| formula | case | theory | energy of the first peak relative to the first inflection point [eV] |
|---|---|---|---|
| rutile-type silicon dioxide | element: Si, hole: whole | r2SCAN | 0.6 |